Calculated properties

Calculations on the P(B) defect in Ta3B2 (P4/mbm) (1 in 12) with PBEsol yield a near-Fermi-level density of states (DOS, window half-width ≈ 0.4 eV) of 0.258 states/eV per atom. Calculations on Ba2Cd2SeS3O16 (P1) with r²SCAN yield a calculated energy band gap of 4.48 eV. With r²SCAN+D3(BJ)-ATM, we obtain for La3AlO6 (Cmc2_1) a calculated largest eigenvalue gap in the neighborhood of the Fermi level of 4.734 eV and a calculated HOMO-LUMO gap of 4.734 eV. Calculations on a (110) slab of HfCrFeAl (F-43m) (4.3 Å film) with LDA yield a calculated energy band gap of 0.00 eV. With PBEsol, we obtain for a slab cut parallel to the (110) plane of HfPd2Sn (about 9 Å thick, with Mg for the outermost Hf) a near-Fermi-level density of states (DOS, window half-width ≈ 0.2 eV) of 0.545 states/eV per atom. With GFN1-xTB (tight binding), we obtain for Ge3Si3C2 (Pmm2) a near-Fermi-level density of states (DOS, window half-width ≈ 0.4 eV) of 0.095 states/eV per atom. Calculations on MgHg4Te5 (R3m) with HSE06 yield a calculated largest eigenvalue gap in the neighborhood of the Fermi level of 0.277 eV and a calculated HOMO-LUMO gap of 0.277 eV. With PBEsol, we obtain for NbNi2Al (P4/mmm) (remark: without LO-TO splitting) a highest phonon wavenumber at q = 0 (without LO–TO splitting) of 329 1/cm. With PBEsol, we obtain for the (101) surface of Rh5Cu (P4/mmm) (5.2 Å film) a specific surface energy of 2.68 J/m^2. Calculations on the neutral V(P) defect (site 1 of 5) in In3Al3P5Sb (Cm) (36-atom cell, from the pure elements) with MACE-MPA-0 (machine-learned potential) yield a formation energy E_f of 3.23 eV. Calculations on a (100) slab of Ga3N2P (Imm2) (10.2 Å film) with BEEF-vdW (remark: doubtful: it includes the strain energy of another functional's geometry) yield a specific surface energy of 0.94 J/m^2. Calculations on a (110) slab of Mg2Y2Cu (Ibam) (11.5 Å film) with HSE06 (remark: doubtful: it includes the strain energy of another functional's geometry) yield a specific surface energy of 0.97 J/m^2. With HSE06, we obtain for the As(S) defect (next to 1 Th) in Cs2BaThS4 (P2/m) (12.5% As) (remark: doubtful) a calculated largest eigenvalue gap in the neighborhood of the Fermi level of 1.105 eV. With optB88-vdW, we obtain for the neutral V(Pd) defect (site 4 of 5) in ScPd14Ag (P4/mmm) (32-atom cell, from the pure elements) (remark: doubtful: it includes the strain energy of another functional's geometry) a formation energy E_f of 1.09 eV. Calculations on La4SbAs2Te (P2/m) with r²SCAN yield a near-Fermi-level density of states (DOS, window half-width ≈ 0.4 eV) of 0.310 states/eV per atom. Calculations on the Mo(Ru) defect in Ru2CoNi2Al5 (P4/mmm) (1 in 8) with r²SCAN yield a ΔE_sub of 1.95 eV. With r²SCAN, we obtain for a (11-20) slab of Zr2TiNbN4 (P-6m2) (4.6 Å film) a near-Fermi-level density of states (DOS, window half-width ≈ 0.2 eV) of 0.717 states/eV per atom. With optPBE-vdW, we obtain for the neutral V(Pd) defect (site 1 of 2) in Pd3NiS4 (P4_2/m) (32-atom cell, from the pure elements) (remark: doubtful: it includes the strain energy of another functional's geometry) a formation energy E_f of 2.05 eV. With r²SCAN, we obtain for the La(Sr) defect in Sr2PdCuAs2 (P-6m2) (1 in 8) (remark: doubtful: the k-mesh, or the interpolation on it, may be too coarse) a near-Fermi-level density of states (DOS, window half-width ≈ 0.4 eV) of 0.184 states/eV per atom. With HSE06, we obtain for Ru substituting for Rh (site 1 of 2) in RhSi3As2 (P1) (1 in 6) (remark: doubtful: it includes the strain energy of another functional's geometry) a ΔE_sub of 1.34 eV. With r²SCAN, we obtain for the Ni(Co) defect in UCoGa5 (P4/mmm) (1 in 4) an a-axis length of 4.202 Å, a c-axis length of 6.645 Å, a ⟨d_NN⟩ (dopant site, 8-fold coordination) of 2.473 Å and a ΔV/V (per-atom volumes) of 0.283 %. With PBEsol, we obtain for BaMo2F8 (Immm) (remark: not the ground state) a Debye temperature (elastic) of 292.4 K. Calculations on the As(S) defect in BaCoSO (P2_1/m) (1 in 8) with r²SCAN yield a ΔE_sub of 2.39 eV. With MS-B86bl, we obtain for the Fe(Co) defect in NbCoAl5 (P4/mmm) (1 in 4) a near-Fermi-level density of states (DOS, window half-width ≈ 0.4 eV) of 0.481 states/eV per atom.